DFT results

| crystal | space group | theory | result |
|---|---|---|---|
| CsRbO₂ | Imm2 | MACE-MPA-0 (machine-learned potential) | wavenumber of the lowest-lying optical phonon at the Brillouin zone centre (negative if imaginary) 75.75 1/cm |
| Cd₅Se₃Te₂ | R3m | HSE06 | average volume per atom 31.4 Å³/atom |